Cu9LiPd2 (space group P-3m1, #164) by HISS => mean density of states in a window of roughly ±0.4 eV centred on E_F 0.198 states/eV per atom, largest normal-mode wavenumber at the simulation cell's Brillouin-zone center 370.2 cm^-1, enthalpy of mixing ΔH_mix from the Pm-3m end members PdCu3 and LiCu3 -14.75 meV atom⁻¹
Al4AuCa2Pt5 (space group Cmmm, #65), +0.75% axial strain in the [001] direction by DFT-r2SCAN (remark: doubtful) => mean density of states in a window of roughly ±0.4 eV centred on E_F 0.289 states/eV per atom
AlFe2V (space group Cmmm, #65) by DFT-r2SCAN (remark: doubtful: the average over energy may be far from the value at the Fermi level itself, and can even change the other way) => mean density of states in a window of roughly ±0.4 eV centred on E_F 0.600 states/eV per atom
Ba2GeTe5 (space group Cm) by DFT-PBEsol => mean density of states in a window of roughly ±0.4 eV centred on E_F 0.165 states/eV per atom
Ca3MgN4Rh4 (space group I4/mmm, #139) by DFT-PBEsol => mean density of states in a window of roughly ±0.4 eV centred on E_F 0.478 states/eV per atom, largest normal-mode wavenumber at the simulation cell's Brillouin-zone center 819.5 cm^-1, enthalpy of mixing ΔH_mix from the P4/mmm end members CaRhN and MgRhN 36.57 meV atom⁻¹
Ge3PbSi2 (space group P3m1, #156), cell parameters taken from SnSi2Ge3 by MS-B86bl (remark: doubtful: the cell isn't fully relaxed) => mean density of states in a window of roughly ±0.4 eV centred on E_F 0.189 states/eV per atom
La2PdIrIn4 (space group Amm2) by optB88-vdW => mean density of states in a window of roughly ±0.4 eV centred on E_F 0.616 states/eV per atom
Cr3V5 (space group R32, #155) by LDA (VWN) => mean density of states in a window of roughly ±0.4 eV centred on E_F 1.228 states/eV per atom
MgScPt (space group P21/m) by r²SCAN+SOC => mean density of states in a window of roughly ±0.4 eV centred on E_F 0.537 states/eV per atom
MoRe2S5Te (space group Cm, #8) by optB86b-vdW => mean density of states in a window of roughly ±0.4 eV centred on E_F 0.448 states/eV per atom
BiS4Sb3Sc4 (space group I4mm, #107) by optB88-vdW => mean density of states in a window of roughly ±0.4 eV centred on E_F 0.453 states/eV per atom
F5W (space group C2/c, #15) by rVV10 => mean density of states in a window of roughly ±0.4 eV centred on E_F 0.592 states/eV per atom, largest normal-mode wavenumber at the simulation cell's Brillouin-zone center 686.8 cm^-1
Nb2SeS (space group Pmm2) by WC => mean density of states in a window of roughly ±0.4 eV centred on E_F 0.625 states/eV per atom
L10 MnPd, -0.75% axial strain in the [110] direction by TM => mean density of states in a window of roughly ±0.4 eV centred on E_F 0.513 states/eV per atom, largest atomic spin magnetic moment 3.887 Bohr magnetons, strain energy per atom 0.467 meV atom⁻¹, uniaxial stress σ (positive in tension) -1.197 GPa; vs observed: unstrained MnPd (CuAuI type, P4/mmm): ordered moment = 4.4 μB (for Mn, 298 K, neutron diffraction)
MgGa (space group Cmmm) by DFT (LDA) => mean density of states in a window of roughly ±0.4 eV centred on E_F 0.347 states/eV per atom
Hg3Sb2AsP3 (space group Cm) by optB88-vdW => mean density of states in a window of roughly ±0.4 eV centred on E_F 0.100 states/eV per atom